Sn₄SSe₃ in Pm, monoclinic by r2SCAN+rVV10 → hole effective mass (harmonic mean over directions) 0.342 m₀
Mo2SSe3 in P-6m2, -1.5% biaxial strain in the (0001) plane by PBE+D3(BJ) → hole effective mass (harmonic mean over directions) 1.337 m₀, E(ε) − E(0) 6.783 meV per atom, average in-plane stress (tensile positive) -3.729 GPa
Ga₄NP₃ in P-4m2, tetragonal, +2.25% shear deformation between [100] and [001] by r2SCAN meta-GGA → hole effective mass (harmonic mean over directions) 0.231 m₀, E(ε) − E(0) 2.227 meV per atom, stress in shear 1.790 GPa
NbScPb₂O₆ in Amm2, orthorhombic, uniaxial strain ∥ [100]: +1% by DFT (PBEsol) → hole effective mass (harmonic mean over directions) 0.583 m₀, E(ε) − E(0) 0.670 meV per atom, tension-positive uniaxial stress 1.732 GPa
SiC in P3m1, trigonal, uniaxial strain ∥ [0001]: +3% by r2SCAN meta-GGA → hole effective mass (harmonic mean over directions) 0.562 m₀ [lab value: unstrained SiC (alpha, wurtzite, P63mc): hole mass 1 m_e (300 K)]
cubic AlLaO₃ in Pm-3m, cubic by DFT (PBEsol) (remark: doubtful) → hole effective mass (harmonic mean over directions) 0.887 m₀
Zn₅Se₄Te in I-4m2, tetragonal, +4.5% shear deformation between [110] and [001] by DFT (PBEsol) → hole effective mass (harmonic mean over directions) 0.221 m₀, E(ε) − E(0) 5.530 meV per atom, stress in shear 1.671 GPa
Al₆AsP₂Sb₃ in Cm, monoclinic, uniaxial strain ∥ [001]: +1.6% by rSCAN → hole effective mass (harmonic mean over directions) 0.230 m₀
Zn₅MgO₆ in Cm, monoclinic, (001) in-plane biaxial strain of -3.6% by DFT (PBE) → hole effective mass (harmonic mean over directions) 0.585 m₀, E(ε) − E(0) 22.21 meV per atom, average in-plane stress (tensile positive) -8.034 GPa
Al4GaN5 in R3m, +1.6% biaxial strain in the (0001) plane, other dimensions held by DFT (PBEsol) → hole effective mass (harmonic mean over directions) 0.683 m₀, E(ε) − E(0) 8.264 meV per atom, average in-plane stress (tensile positive) 7.681 GPa
Na3ScF2I4 in I4/mmm by DFT (PBE) → hole effective mass (harmonic mean over directions) 2.013 m₀
MnS in R-3m by DFT (PBEsol) → hole effective mass (harmonic mean over directions) 0.215 m₀, maximum local spin moment 3.935 μB [lab value: MnS (α, Fm-3m): ordered moment 5 μB (for Mn, 4.2 K)]
Cd2SnMgSe4 in Pmm2 by DFT (PBE) → hole effective mass (harmonic mean over directions) 0.790 m₀
BN in Fmm2, -1% uniaxial strain along [010] by r2SCAN+rVV10 → hole effective mass (harmonic mean over directions) 0.922 m₀, E(ε) − E(0) 0.281 meV per atom, tension-positive uniaxial stress -0.431 GPa
ZrSi2N4 in R3m by DFT-LDA (remark: doubtful) → hole effective mass (harmonic mean over directions) 1.103 m₀
corundum (Al₂O₃), (0001) in-plane biaxial strain of -1.2% by DFT (PBEsol) (remark: doubtful) → hole effective mass (harmonic mean over directions) 1.263 m₀